N-site C paired with Al-site Zr in wurtzite AlN [P6₃mc] (charge -1, spin 1/2, about Cs symmetry, nucleus: C with 3 Al at 1.89 to 1.91 Å and 1 Zr at 2.14 Å, part of the defect, 2.14 Å from the atom with the most spin) was studied in r2SCAN on HSE06 geometries, where its net spin on the atom (in its Voronoi cell) equals 0.023 electrons.

trivalent Ge center back-bonded to two Ge atoms and one O atom near the Ge(001)/Al₂O₃ interface (0.3 Å into the Ge from interface 2, the lower (001) face of Ge against Al2O3, total charge 0, reaction: Ge• + H2 → Ge-H + H) was studied in r2SCAN+rVV10 (remark: one path at one site in one model; an end point may not be fully relaxed; not checked against measurements), where its reaction energy from separated reactants to separated products equals 1.72 eV.